First-principles data

Within DFT (r2SCAN), Ca2ZnBiN (P4/mmm) (at T = 300 K) is found to have a median phonon MFP for thermal transport of 13 nm, a v_median of heat-carrying phonons of 2.0 km s⁻¹ and a median heat-carrier lifetime of 7.6 ps.